DFT results

Formula, Space group, System, Method, low-frequency dielectric constant used as input to AMSET, Polar phonon effective energy ħω_eff [meV]
Ba2AgInO4, P4/mbm, "temperature: 600, bands: hse06, carriers: holes, doping: 19", phonons at Γ and the response to a field (r²SCAN), 18.6, 38
Mg2GaSbO6, R3, -, phonons at Γ and the response to a field (r²SCAN), 11.4, 77
Rb2ZrTe3, P2_1/c, -, phonons at Γ and the response to a field (r²SCAN+rVV10), 15.5, 13
Mg2CdSe3, Cc, -, phonons at Γ and the response to a field (r²SCAN), 7.6, 32
RbLiTe, P4/nmm, -, phonons at Γ and the response to a field (r²SCAN+rVV10), 7.6, 20
RuSi2, Cmce, -, phonons at Γ and the response to a field (r²SCAN), 34.4, 51
PbCu2O2, C2/c, -, phonons at Γ and the response to a field (r²SCAN), 16.6, 22
YMoB4, Pbam, -, phonons at Γ and the response to a field (r²SCAN), 35.9, 31
SbAs3Te6, P2_1/m, -, phonons at Γ and the response to a field (r²SCAN+rVV10), 71.8, 12
Mg3ZnS4, P-43m, -, phonons at Γ and the response to a field (r²SCAN+rVV10), 6.8, 50
Sc4C3, I-43d, "temperature: 300, bands: hse06, carriers: electrons, doping: 19", phonons at Γ and the response to a field (r²SCAN+rVV10), 51.1, 54
cadmium diphosphide, I4_122, -, phonons at Γ and the response to a field (r²SCAN+rVV10), 13.3, 19
BiGeTe3, R-3, "temperature: 600, bands: hse06, carriers: electrons, doping: 19", phonons at Γ and the response to a field (r²SCAN+rVV10), 27.8, 15
ScInSe3, Cmc2_1, -, phonons at Γ and the response to a field (r²SCAN+rVV10), 13.1, 30
Cu2InGaS4, I-4, -, phonons at Γ and the response to a field (r²SCAN), 10.5, 37
Sc2TeS2, Immm, -, phonons at Γ and the response to a field (r²SCAN+rVV10), 19.1, 39
BaTe3O7, P2_1/c, -, phonons at Γ and the response to a field (r²SCAN), 19.9, 42
PbSb2Te4, R-3m, "temperature: 600, bands: hse06, carriers: electrons, doping: 19", phonons at Γ and the response to a field (r²SCAN+rVV10), 164.5, 17
BaCaSn, Pnma, "temperature: 300, bands: hse06, carriers: electrons, doping: 19", phonons at Γ and the response to a field (r²SCAN), 26.0, 15
AgCd2AlSe2S2, Cm, -, phonons at Γ and the response to a field (r²SCAN+rVV10), 9.3, 27
CsNaGa2H8, R-3, -, phonons at Γ and the response to a field (r²SCAN), 5.8, 27
Sr3SbBr3, Pm-3m, -, phonons at Γ and the response to a field (r²SCAN+rVV10), 9.2, 19
LiGe3SbTe5, R3m, -, phonons at Γ and the response to a field (r²SCAN+rVV10), 191.9, 21
half-Heusler ScNiSb, F-43m, -, phonons at Γ and the response to a field (r²SCAN), 20.7, 31